DD-PBE0 on HSE06 geometries gives Hg_Sn in rutile tin(IV) oxide (charge -1, spin 1/2, about C2h symmetry, nucleus: Hg with 6 O at 2.14 to 2.31 Å, part of the defect and with the most spin) (remark: the isotropic part lacks core polarization) an A_iso(¹⁹⁹Hg) of -1638 MHz and an anisotropic ¹⁹⁹Hg hyperfine constant b (A∥ = a + 2b) of -169 MHz.

r²SCAN predicts that vacancy-mediated migration of Si in cubic Mo3Al in Pm-3n (begun from Si on an Mo site and an Mo vacancy, lowest pair configuration with Si relocated to an Al site) (remark: not checked against measurements; the host rearranges differently round the pair and the lone vacancy) has a solute–vacancy binding enthalpy at 0 K (positive when the pair is bound) of 1.33 eV.

r2SCAN ΔSCF on r2SCAN+rVV10 geometries gives a surface Al atom (bonded to 9 Al, and to Sn of the adsorbate; 0.1 Å above the adsorbate-free surface's top heavy atom) beside intact adsorbed Sn(NMe2)4 on bare (111)-oriented aluminum surface (surface coverage 0.91 nm⁻²) (remark: its lab check passed, but had no case like this; partly dissociated, with a bond stretched by over 18%; at best metastable, as a reacted form is lower) an Al 2p3/2 BE (vs. EF, one-point calibration to experiment) of 72.56 eV, a XPS chemical shift of Al 2p3/2 from the substrate component of -0.09 eV, an Al 2p3/2 CLS in the initial-state approximation, relative to the substrate peak of -0.01 eV and an Al 2p3/2 core-level shift from the substrate line (final-state part only) of -0.08 eV.

r2SCAN+rVV10 predicts that the band of the Zn-C stretch of CH2 bonded to C and Zn (one mode per cell) at the reacting site after the step O-SiMe3* + ZnEt2 → O-ZnEt* + SiMe3Et (earlier: SiMe3(NMe2) binds at O-H and loses NMe2 as HNMe2) on α-cristobalite SiO2(101) surface with 4.9 single silanol groups per nm² (in-plane cell area of 1.6 nm²) (remark: the product may have lower forms; less sure, as it couples to atoms that were held) has a proportion of the band due to the named motion of 57 %.